Calculated properties

The reaction Hf(NMe2)4 → C8H23HfN4* + H* (by C-H scission; Hf(NMe2)4 = tetrakis(dimethylamido)hafnium) at a full inhibitor layer of 1,3-diisopropylimidazol-2-ylidene (bound by IiPr → C9H15N2* + ½ H2; 1.3 per nm²), less one molecule per cell, on clean (110) facet of W (surface cell area 1.48 nm²) was studied in optB88-vdW//r2SCAN+rVV10 (remark: not checked against measurements; an unconfirmed saddle; its electronic state is in doubt), where its transition-state energy (relative to the separated reactants) equals -2.07 eV, its activation barrier (from the adsorbed state) equals 0.41 eV and its shift of the transition-state energy by the inhibitor (inhibited less uninhibited surface, each at its best site) equals 0.85 eV.

Within B3LYP-D4/C-PCM with no outer waters, the Hf(C6H4O2)(OH)4²⁻ ion in water solution (octahedral, singlet, ligand bound by 2 phenolic O; ligand, in any protonation state: catecholate) is found to have a highest harmonic wavenumber of 3835 cm-1.

Within transition-state theory on r2SCAN+rVV10, tetrakis(dimethylamido)hafnium adsorbed on a full inhibitor layer of butanethiol (bound by BuSH → C4H9S* + H*; 5.1 per nm²), less one molecule per cell, on bare (001) face of TiSi2 in the C54 structure (Strukturbericht notation) (in-plane cell area 1.57 nm², pressure of the gas 10 Pa) (remark: not checked against measurements; the slab has a lower form; with estimated vibrations) is found to have a log10 of the equilibrium fractional coverage by the intact molecule, ignoring reactions (250 °C) of -8.4.

Within ωB97M-V//PBE0-D3(BJ), the gas-phase reaction [Zr(OEt)4]2 → 2 Zr(OEt)4 (remark: not checked against measurements) is found to have a dissociation enthalpy at 298 K of 161.1 kJ/mol, a Gibbs energy of reaction at 298 K and 1 bar of 87 kJ/mol, a Gibbs energy of reaction at 500 K and 1 bar of 38 kJ/mol and a Gibbs energy of reaction at 700 K and 1 bar of -9 kJ/mol.

Sb on Al's site in zinc-blende AlAs in F-43m (charge +2, no free-carrier scattering, 1e20 defects/cm³) was studied in r2SCAN + T-matrix and Boltzmann transport (remark: this method missed its lab check on dopants that give free carriers; the defect's scattering is probably a little low), where its reduction of the lattice thermal conductivity at 300 K equals 65 % and its added thermal resistivity at 300 K equals 18 m K/kW.

CH3CH(CH3)NH2* → CH3CH(CH3)NH* + H* on the Si-terminated CoSi2(111) surface was studied in r2SCAN+rVV10//rev-vdW-DF2 (remark: not checked against measurements), where its reaction energy (each species adsorbed separately) equals -0.44 eV.

Within rev-vdW-DF2 with spin-orbit coupling, a 3-layer stack of BN in Ab Bc Ca stacking (registry given bottom first, anions in caps) (remark: not checked against measurements) is found to have a valence band maximum relative to the vacuum above (at K) of -5.764 eV, a share of the valence band maximum on layer 1 from the bottom of 100 %, a share of the valence band maximum on layer 2 from the bottom of 0.00 %, a share of the valence band maximum on layer 3 from the bottom of 0.00 %, a conduction band minimum relative to the vacuum above (at M) of -1.555 eV and a share of the conduction band minimum on layer 1 from the bottom of 13 %.

the Co-substituted (112)[1-10] STGB (Si site) of C11b MoSi2 (segregant areal density 1.22 nm^-2) was studied in LDA + Landauer transport (remark: the same calculation in r2SCAN missed its lab check on pure metals' clean boundaries; what a magnetic solute adds depends strongly on the functional; the functionals differ on the solute's moment; may not be converged; sensitive to the cell, as the crystal has few channels; its magnetic state is unsure), where its specific resistance of one spin channel alone (spin up) equals 87.4 fΩ m² and its specific resistance of one spin channel alone (spin down) equals 61.0 fΩ m².

cyclo[CCCCCH(O)CH](ads) on Mo(110) was studied in rev-vdW-DF2 (remark: this method missed its lab check), where its formation energy (against H2O(g), CH4(g) and H2(g)) equals 6.27 eV.

Within r2SCAN-D4//ωB97X-D3(BJ), CFI2 → CFI + I (gas phase) (remark: not checked against measurements) is found to have a bond dissociation energy at 0 K of 1.64 eV.

Within r2SCAN+rVV10, a freestanding (011)-oriented HfO2 thin film 12 cation layers thick, cut from the ferroelectric orthorhombic Pca2_1 phase (P ∥ c, F⁻(ads) on the P+ face and substitutional F_O on the P− face, 1 of each per 37 Å² cell) (remark: not checked against measurements) is found to have a surface energy (mean of both faces, relative to the crystal and free HF and H2O at 0 K) of 1.27 J/m2, an energy relative to the bulk monoclinic (P21/c) phase and free HF and H2O at 0 K of 289.9 meV per cation, an energy of the crystal that it was cut from relative to the bulk monoclinic (P21/c) phase of 44.8 meV per cation, an energy change from the bare film (per pair of charges put on the faces, taking up HF and giving off H2O, negative if favorable) of -5.253 eV, a vacuum level at the polarization's positive face minus that at its negative face of 2.26 eV and a change in ionisation energy from the bare film (from the bulk band edge, mean of both faces) of 0.98 eV.

the Cu(111) (A1)/IrAl(110) (CsCl prototype) heterojunction (stacking from bottom to top, 12:5 coincidence cell, strain ≤ 1.7%, close-packed rows rotated by 5° from one crystal to the next) was studied in DFT (r2SCAN) (remark: this method missed its lab check; an idealized interface), where its work of adhesion (between the lower Cu and the upper IrAl) equals 3.13 J/m².

Within DFT-LDA, rutile TiO2 with 1 Sn for Ti in 8 formula units ((101) film clamped to the lattice of IrO2, space group P-1, the ideal rutile cell's axes, single domain at 0 K and fixed strain) (remark: the same calculation in r2SCAN+rVV10 missed its lab check; for one orientation of the dopants; undoped rutile TiO2 comes out much too soft) is found to have a mean static permittivity of 224, a static permittivity normal to the film of 251, a static permittivity along a of 324, a static permittivity along b of 192 and a static permittivity along c of 157.

One N2 molecule in Si4O5N2 with an amorphous structure (most stable site in a single supercell, center 2.74 Å from the nearest unperturbed host atom, shortest guest–host distance d(N–O) = 2.71 Å) was studied in PBE0-D3(BJ) on r2SCAN+rVV10 geometries (remark: not checked against measurements; a learned potential made the glass), where its solution energy (from the free gas, negative if bound) equals -0.07 eV.

formation of the F⁺ fragment ion from gaseous SiHF2I⁺ by neutral loss of SiHFI was studied in ωB97M-V//ωB97X-D3(BJ) (remark: not checked against measurements), where its dissociation energy at 0 K equals 14.17 eV.

A vacancy–N defect pair (Va_O–N_O) in cuprite (Cu2O) (charge -1, atom: Cu with 1 O at 1.95 Å and 3 Cu at 2.44 Å, 1.4 Å from the defect) was studied in HSE06 ΔSCF on r2SCAN geometries (remark: such values missed their lab check, which had only other elements), where its core-level Cu 2p binding-energy shift (relative to the perfect crystal) equals -0.60 eV.

an asymmetric 55° grain boundary in hexagonal close-packed ruthenium with boundary planes (-11 7 4 1)/(-3 4 -1 -6) was studied in DFT (r2SCAN), where its excess volume per area equals 0.30 Å and its shortest Ru-Ru distance equals 2.38 Å.

Within HSE06 on r2SCAN geometries, a Ga atom (neighbours O at 1.80, 1.87 and 1.88 Å; H at 1.67 Å; nearest metal Zn at 3.04 Å; 1.67 Å from the defect) at an O vacancy holding one H (charge 0; as H on metal; the missing O was bonded to 3 In and 1 Ga; nearest metals In at 2.0 Å, Ga at 2.1 Å, In at 2.2 Å, In at 2.3 Å and Zn at 3.2 Å) in In-Ga-Zn oxide (amorphous, 3:1:2 metal atomic ratio) (remark: a learned potential made the glass; it may ionize in a larger cell; this form is never the stable one in HSE06) is found to have a net s spin on the atom (in its PAW sphere) of 0.011 electrons, a net p spin on the atom (in its PAW sphere) of 0.023 electrons and a net d spin on the atom (in its PAW sphere) of 0.006 electrons.

Within r2SCAN on HSE06 geometries, a Cr dopant on a Si site in 4H-SiC (4H polytype, charge 0, spin 1, on the quasi-cubic site of Si, about C3v symmetry, nucleus: Si with 4 C at 1.88 to 1.89 Å, 3.07 Å from the atom with the most spin, mean of 9 alike) (remark: the isotropic part lacks core polarization) is found to have an isotropic ²⁹Si hyperfine coupling a of -17.0 MHz and an axial ²⁹Si hyperfine coupling b (A∥ = a + 2b) of -1.14 MHz.

Within ωB97M-V/SMD//B3LYP-D4, the aqueous cleavage of the Si-N bond of SiH(OH)2-NHSiH3 (a cluster model of silicon nitride) by water (3 further explicit waters, in pure water, direct path with no adduct) (remark: this method missed its lab check) is found to have an electronic energy of the reactant complex relative to the separated reactants of -37.4 kJ/mol, an electronic energy of the transition state relative to the separated reactants (Si-O forms, Si-N breaks and 3 H transfers) of 42.8 kJ/mol and an electronic energy of the product complex relative to the separated reactants of -69.8 kJ/mol.

Within DFT (r2SCAN), an unsupported (10-10) film with a thickness of 0.35 nm, made of hexagonal VSi2 in P6_222, hexagonal (atomic layers: 5, termination: Si on both faces, as-cut spacing to next Si layer: 0.64 Å, temperature: 300 K, transport direction: [1-210]) (remark: not checked against measurements; magnetic here, unlike the bulk, perhaps spuriously; functionals differ widely on its moments) is found to have a ballistic conductance per width of 2.76 G₀/nm, a ballistic conductance per cross-sectional area of 0.612 ×10¹⁵ S/m², a ratio to the bulk's ballistic conductance per area of 1.50, a ratio to the bulk's conductivity (at the same constant relaxation time) of 3.64 and a share of the ballistic conductance in the majority spin channel of 50 %.

An Ir dopant on a Ni site in B2 NiAl was studied in DFT (r2SCAN) (remark: not checked against measurements), where its relaxation volume equals 4.4 Å³, its slope of the formation energy with tensile biaxial strain in the (001) plane equals -35 meV/% and its slope of the formation energy with tensile strain under uniaxial stress along [100] equals -11 meV/%.

Within r2SCAN + transition-state theory, interstitial H in amorphous In-Zn oxide (In:Zn = 2:1) (168-atom sample no. 5) (remark: a learned potential made the glass; the activation energy is too high, to judge by measurements) is found to have an activation energy of the defect's diffusivity (charge +1, 100 to 400 °C) of 1.26 eV and a log10 of the diffusivity's Arrhenius prefactor in cm²/s (charge +1, 100 to 400 °C) of -1.6.

the gas-phase ion-pair formation e⁻ + SiCl2(thf) → SiCl(thf)⁺ + Cl⁻ + e⁻ (thf: tetrahydrofuran) was studied in r2SCAN-D4//ωB97X-D3(BJ) (remark: not checked against measurements), where its thermochemical threshold energy at 0 K equals 6.54 eV.